DFT results

formula; system; theory; remark; result
an isolated pair of neutral O and Tc atoms; lowest electronic state found, classical scattering by the repulsive part of the potential, by centre-of-mass energy; scalar-relativistic CCSD(T); not checked against measurements; "momentum-transfer cross section (at 100 eV) 2.45 Å²; momentum-transfer cross section (at 300 eV) 1.55 Å²; momentum-transfer cross section (at 1000 eV) 0.803 Å²"
neutral Mg atom interacting with a neutral Xe atom in vacuum; lowest-lying state found, classical elastic scattering, repulsive part of the interaction, vs. relative kinetic energy; scalar-relativistic CCSD(T); not checked against measurements; "momentum-transfer cross section (at 100 eV) 4.23 Å²; momentum-transfer cross section (at 300 eV) 2.38 Å²; momentum-transfer cross section (at 1000 eV) 1.19 Å²; momentum-transfer cross section (at 3000 eV) 0.556 Å²"